Calculated properties

| compound | symmetry | system | functional | electron affinity [eV] | observed |
|---|---|---|---|---|---|
| (110)-oriented zinc-blende InSb surface | F-43m, cubic | 9.4 Å thin film | revPBE | 3.70 | electron affinity = 4.59 eV (single crystal, (110) face, photoelectric threshold minus gap) |
| LiGaO2 | P4/mmm | (110) surface, 4.2 Å film | RPBE+D3 | 4.40 | - |
| (110)-oriented chalcopyrite LiInTe2 surface | I-42d, tetragonal | 13.8 Å thin film | GGA-PBE | 3.99 | - |
| (11-20)-oriented hexagonal SiPb surface | P63mc, hexagonal | 8.8 Å thin film | GGA-PBE | 4.27 | - |